decomposition of surface-bound SiH4 to surface-bound SiH3 and H on Mo(110) with 1.7 coadsorbed (CH3)3CN per nm², lateral cell area: 1.75 nm² by harmonic transition-state theory on r2SCAN+rVV10//rev-vdW-DF2 (remark: the same calculation in rev-vdW-DF2 missed its lab check on clean surfaces' barriers; an adsorbed state may be short-lived; no saddle was found on the path) → log10 of the backward rate constant in site⁻¹ s⁻¹ at 300 °C and unit coverages 9.6